DFT results

Crystal; Space group; Theory; Result
Gd2Au2Sn; P4/mbm; r2SCAN; "NN Au–Au separation 2.83 Å; nearest-neighbour bond length d(Gd–Au) 2.96 Å; nearest-neighbour bond length d(Au–Sn) 3.12 Å"
In4GaSn2; R-3m; r2SCAN; "nearest-neighbour bond length d(In–Ga) 2.93 Å; nearest-neighbour bond length d(In–Sn) 3.01 Å"
MgHg2; I4/mmm; r2SCAN; nearest-neighbour bond length d(Mg–Hg) 2.90 Å
NbFe2Pt8; C2/m; r2SCAN; "nearest-neighbour bond length d(Fe–Pt) 2.61 Å; NN Pt–Pt separation 2.72 Å; nearest-neighbour bond length d(Nb–Pt) 2.75 Å"
ZrNiP; P-6m2; r2SCAN; "nearest-neighbour bond length d(Ni–P) 2.16 Å; nearest-neighbour bond length d(Zr–Ni) 2.83 Å"
CoPd2Al8; C2/m; r2SCAN; "nearest-neighbour bond length d(Co–Al) 2.36 Å; nearest-neighbour bond length d(Pd–Al) 2.57 Å"
Au7Sb; C2/m; r2SCAN; "NN Au–Au separation 2.89 Å; nearest-neighbour bond length d(Au–Sb) 2.90 Å"
C8H17NO8; P-1; r²SCAN+rVV10; "nearest-neighbour bond length d(H–O) 0.98 Å; nearest-neighbour bond length d(H–N) 1.04 Å; nearest-neighbour bond length d(C–H) 1.09 Å; nearest-neighbour bond length d(C–O) 1.22 Å"
Na3PaPu2N6; C2/m; r2SCAN; "nearest-neighbour bond length d(Pu–N) 2.25 Å; nearest-neighbour bond length d(Pa–N) 2.27 Å; nearest-neighbour bond length d(Na–N) 2.65 Å"
Pa2OsSi2; Immm; r2SCAN; "NN Si–Si separation 2.42 Å; nearest-neighbour bond length d(Os–Si) 2.49 Å; nearest-neighbour bond length d(Pa–Si) 2.93 Å"
YNi3Si2; C2/m; r2SCAN; "nearest-neighbour bond length d(Ni–Si) 2.22 Å; nearest-neighbour bond length d(Y–Si) 2.90 Å"
Ti2Pd9Pt; P4/mmm; r2SCAN; "nearest-neighbour bond length d(Ti–Pd) 2.67 Å; NN Pd–Pd separation 2.73 Å; nearest-neighbour bond length d(Pd–Pt) 2.76 Å"
Ag3SbI2F6; C2/m; r2SCAN; "nearest-neighbour bond length d(Sb–F) 1.90 Å; nearest-neighbour bond length d(Ag–I) 2.71 Å"
Ca3MgMnO6; R-3c; r²SCAN+U; "nearest-neighbour bond length d(Mn–O) 1.91 Å; nearest-neighbour bond length d(Mg–O) 2.12 Å; nearest-neighbour bond length d(Ca–O) 2.34 Å"
AgCuPSe4; I-4; r²SCAN+rVV10; "nearest-neighbour bond length d(P–Se) 2.22 Å; nearest-neighbour bond length d(Cu–Se) 2.36 Å; nearest-neighbour bond length d(Ag–Se) 2.61 Å"
BaIr2Sn2; P4/nmm; r2SCAN; "nearest-neighbour bond length d(Ir–Sn) 2.68 Å; nearest-neighbour bond length d(Ba–Sn) 3.51 Å"
DyRu2P2; I4/mmm; r2SCAN; "nearest-neighbour bond length d(Ru–P) 2.34 Å; nearest-neighbour bond length d(Dy–P) 3.09 Å"
VTeSe4; P-1; r²SCAN+rVV10; "NN Se–Se separation 2.36 Å; nearest-neighbour bond length d(V–Se) 2.50 Å; NN Te–Te separation 2.73 Å"
NpAm(PO4)2; P-1; r2SCAN; "nearest-neighbour bond length d(P–O) 1.53 Å; nearest-neighbour bond length d(Np–O) 2.42 Å; nearest-neighbour bond length d(Am–O) 2.43 Å"
Ba8AgN2; C2/m; r²SCAN+rVV10; "nearest-neighbour bond length d(Ba–N) 2.47 Å; nearest-neighbour bond length d(Ba–Ag) 3.29 Å"
Ce3NdSm4N8; R-3m; r2SCAN; "nearest-neighbour bond length d(Ce–N) 2.51 Å; nearest-neighbour bond length d(Sm–N) 2.52 Å; nearest-neighbour bond length d(Nd–N) 2.55 Å"
C26H27NO4; P1; r²SCAN+rVV10; "nearest-neighbour bond length d(C–H) 1.08 Å; nearest-neighbour bond length d(C–O) 1.21 Å; NN C–C separation 1.38 Å; nearest-neighbour bond length d(C–N) 1.44 Å"
C22H24O4S2; P-1; r²SCAN+rVV10; "nearest-neighbour bond length d(C–H) 1.08 Å; nearest-neighbour bond length d(C–O) 1.22 Å; NN C–C separation 1.35 Å; nearest-neighbour bond length d(C–S) 1.80 Å"
BiOF; P21/c; r2SCAN; "nearest-neighbour bond length d(Bi–O) 2.18 Å; nearest-neighbour bond length d(Bi–F) 2.46 Å"
Mg3Pd2Ga7; C2/c; r2SCAN; "nearest-neighbour bond length d(Pd–Ga) 2.52 Å; nearest-neighbour bond length d(Mg–Pd) 2.71 Å"
BaPt4As6; C2/c; r2SCAN; "NN As–As separation 2.43 Å; nearest-neighbour bond length d(Pt–As) 2.46 Å; nearest-neighbour bond length d(Ba–Pt) 2.97 Å"
Zr6Ru7Al16; Fm-3m; r2SCAN; "nearest-neighbour bond length d(Ru–Al) 2.51 Å; nearest-neighbour bond length d(Zr–Al) 2.91 Å"
Ca3PtBi2; Pnma; r²SCAN+rVV10; "nearest-neighbour bond length d(Pt–Bi) 2.81 Å; nearest-neighbour bond length d(Ca–Pt) 3.00 Å"
RbScSiO4; P21/m; r2SCAN; "nearest-neighbour bond length d(Si–O) 1.62 Å; nearest-neighbour bond length d(Sc–O) 2.06 Å; nearest-neighbour bond length d(Rb–O) 2.68 Å"
Y5ZnIn4; P4/mmm; r2SCAN; "nearest-neighbour bond length d(Y–Zn) 3.07 Å; nearest-neighbour bond length d(Y–In) 3.24 Å"
Na3ScNp2Se6; C2/m; r²SCAN+rVV10; "nearest-neighbour bond length d(Sc–Se) 2.75 Å; nearest-neighbour bond length d(Np–Se) 2.92 Å; nearest-neighbour bond length d(Na–Se) 2.96 Å"
C9H13N3O3; P-1; r²SCAN+rVV10; "nearest-neighbour bond length d(H–O) 1.03 Å; nearest-neighbour bond length d(C–H) 1.08 Å; nearest-neighbour bond length d(C–O) 1.26 Å; nearest-neighbour bond length d(C–N) 1.31 Å; NN N–N separation 1.35 Å"